Simulation summary

Compound & Space group & Case & Theory & Remark & Result \\
\hline
hafnon (hafnium silicate) & - & N substituting for O (N_O), charge 0, Cs symmetry, atom: the defect's N, with 1 Si and 2 Hf as neighbours & RPBE at r2SCAN's lattice & - & Einstein wavenumber ν̃_E in the stiffest direction with the remaining atoms held fixed 902 1/cm \\
pristine (111) face of Cu2O & - & ordered monolayer of the amine C12H27N (R-NH2 → RNH2*, R = dodecyl), 3.23 molecules per nm², 1 per cell & rev-vdW-DF2 & not checked against measurements; a non-stoichiometric surface may be more stable; includes a rearrangement of the surface & SAM formation energy per molecule vs the unfunctionalized surface and gas-phase precursor (negative if exothermic) -2.54 eV; grafting energy per unit area from the vapour onto the ungrafted surface (negative = favourable) -8.2 eV/nm² \\
α-Ta5Si3 & I4/mcm & r2SCAN structure & LAK + Boltzmann transport with a constant mean free path & the same calculation in r2SCAN missed its lab check & ordinary RH (B ∥ a, B → 0, 295 K) -4.17 ×10⁻¹⁰ m³/C; initial slope dρ_H/dB of the ordinary Hall resistivity at 295 K for B ∥ c (negative if electron-like) -5.57 ×10⁻¹⁰ m³/C; directionally averaged low-field Hall coefficient R0 at T = 295 K -4.63 ×10⁻¹⁰ m³/C \\
CH3NC(CH3)NCH adsorbed on Ir(111) & - & - & rev-vdW-DF2 & - & shortest C–Ir bond length between adsorbate and surface 2.01 Å; shortest N–Ir bond length between adsorbate and surface 2.07 Å; longest C-N bond length in the adsorbate 1.46 Å; C–C bond length in the adsorbate 1.50 Å \\